Si(100)-(2×1):H with one H bonded to each Si of every dimer, band of the bend of SiH bonded to three Si (4 modes per cell) at the reacting site before the step Si-H* + SiMe3Cl → Si-SiMe3* + HCl, 1.2 nm² surface cell | DFT-PBEsol | intensity-weighted mean harmonic frequency 583 1/cm
α-cristobalite SiO2(101) with 4.9 single silanols per nm², band of the bend of OH bonded to Si (mixed with the motion of the slab's own bonds; Si-O stretch of OH bonded to Si; 4 modes per cell) at the reacting site before the step O-H* + HfCp(NMe2)3 → O-Hf(C5H5)(NMe2)2* + HNMe2, 1.6 nm² cell | rev-vdW-DF2 (remark: such values missed their lab check in r2SCAN+rVV10) | intensity-weighted mean harmonic frequency 963 1/cm